DFT results

monoclinic hafnium oxide [P2₁/c], substitutional As on the O site, O site in a shell of 3 Hf, mean radius 2.08 Å, charge states 0 and -1 with net moments of 1 μB and 0 μB respectively | r2SCAN (remark: one charge is never the lowest (negative U); such barriers missed their lab check, and real ones can be far lower) | classical electron-capture energy barrier from the crossing of the configuration-coordinate curves, initial charge 0: 0.26 eV | Marcus activation energy for electron capture by the defect in charge state 0: 0.26 eV